## aqueous-phase scission of the Si-O linkage by H₂F₃⁻ in the Si(CH₃)₂(OH)-OSi(OH)₃ cluster representing an organosilicate low-κ dielectric, associative attack at 1 molar etchant, with 3 more water molecules included explicitly
ωB97M-V/SMD//B3LYP-D4 results
remark: this method missed its lab check
gas-phase electronic contribution to the activation free energy at 25 °C: 81.8 kJ mol⁻¹
solvation contribution to the Gibbs free energy of activation (implicit solvent, 25 °C): -15.1 kJ mol⁻¹
ΔZPE‡ at 25 °C: 0.8 kJ mol⁻¹
thermal contribution to the activation enthalpy (excluding zero-point energy) at 25 °C: 1.7 kJ mol⁻¹
entropy term (-TΔS) of the free energy barrier at 25 °C: -4.0 kJ mol⁻¹